Q: What does r²SCAN with half a core hole give for an O atom (neighbours Ga at 1.86 Å (which has 4 O), Ga at 1.86 Å (4 O), In at 2.17 Å (5 O)) in low-density amorphous structure of InGaZnO4 at 5.24 grams per cubic centimetre (quenched structure 3, no defects, broadening of 1 eV, energy axis shifted so the ZnO peak matches experiment) (remark: not checked against measurements; a learned potential made the glass)?
A: The O K-edge absorption cross section at the 1st of 3 peaks is 0.86 Mb, the O K-edge absorption cross section at the 2nd of 3 peaks is 1.16 Mb and the O K-edge absorption cross section at the 3rd of 3 peaks is 0.75 Mb.

Q: What does LAK on r²SCAN geometries give for an O atom (bonded to 3 Zn; 2.90 Å from the defect) at interstitial H (charge -1; as a hydroxyl; nearest metals Ga at 2.4 Å, Zn at 2.4 Å, Zn at 2.6 Å, Zn at 2.7 Å and Zn at 2.9 Å) in amorphous multicomponent oxide with In, Ga and Zn cations in a mole ratio of 2:1:2 (remark: such values missed their lab check; a learned potential made the glass; metals trap two of the electrons, and in HSE06 such forms are almost never as stable as charge +1; includes a lasting rearrangement of the glass)?
A: The nuclear quadrupole coupling constant C_Q of ¹⁷O is 3.65 MHz.

Q: What does ωB97M-V//ωB97X-D3(BJ) give for the gas-phase dissociative electron attachment e⁻ + LaCl3(NCMe) → LaCl2(NCMe) + Cl⁻ (NCMe: acetonitrile) (remark: not checked against measurements)?
A: The thermochemical onset at 0 K is 1.54 eV.

Task: estimate the r²SCAN+rVV10 result for Hf0.5Zr0.5O2:(Ga,Ta) in the polar Pca2₁ phase, on 6.25% and 6.25% of cation sites respectively (fully relaxed, one Hf14Zr14Ga2Ta2O64 SQS, lowest unconstrained polarization switching pathway found for 32 f.u.).
Answer: cell volume per cation at the saddle point 33.44 Å3 and calculated band-gap energy (at the transition state) 4.4 eV

Q: What does rev-vdW-DF2//r²SCAN+rVV10 give for CO on fluorinated m-HfO2(001) (7.6 bridging F/nm²) (not dissociated, surface concentration 0.95E14 cm-2) (remark: not checked against measurements; one of several forms of this termination; the surface is metastable, as it has a lower form)?
A: The E_ads (negative for stable adsorption) is -0.54 eV.

Task: estimate the harmonic transition-state theory on r²SCAN+rVV10//rev-vdW-DF2 result for the reaction cyclo[C(CH2CH3)CH2CH2CHCH]* → EtCpH* + H* on Ru(10-15) (EtCpH: 1-ethylcyclopentadiene) (remark: the same calculation in rev-vdW-DF2 missed its lab check on barriers).
Answer: log10(k_f/s⁻¹) at 200 °C 12.0, log10(k_f/s⁻¹) at 300 °C 12.2, log10(k_f/s⁻¹) at 400 °C 12.4 and base-10 logarithm of the per-site reverse rate constant in s⁻¹ at 300 °C and unit coverages 6.2

Q: What does DFT-HSE06 give for wurtzite GaN doped with Sc (41.7% of all cation sites), with the dopants restricted to alternating c-planes (no applied stress or strain, modeled with a Ga28Sc20N48 cell) (remark: the same calculation in r2SCAN+rVV10 missed its lab check)?
A: The ε_xx^∞ (x ⊥ c) is 5.55 and the electronic dielectric constant along [0001] is 5.47.

Q: What does a mean-field microkinetic model on rev-vdW-DF2 (worse than guessing on published processes) give for thermal ALD of Ir on Ir(111) from Ir(C2H4)2Cp, then O2, then NH3 (doses: 10 Pa for 2 s then 100 Pa for 10 s then 100 Pa for 10 s, with 5 s purges) (remark: this model missed its lab check; the model has no sink for the precursor's carbon, so any that stays limits growth; no growth of Ir, with solid IrO2 favoured; that may be false, as this functional puts deposition too far uphill)?
A: The net growth per cycle (GPC) of Ir at 200 °C is 0.023 atoms/nm².